First-principles data

pristine rhodium (111) substrate, surface Rh atom (bonded to 9 Rh, and to Ti of the adsorbate; level with the adsorbate-free surface's top heavy atom) beside intact adsorbed TiCl4, adsorption density 1.01 nm⁻² | r2SCAN on r2SCAN+rVV10 geometries | net Bader charge of the rhodium atom in the ground state -0.28 e | final-state Bader charge of Rh, including the core-hole charge -0.35 e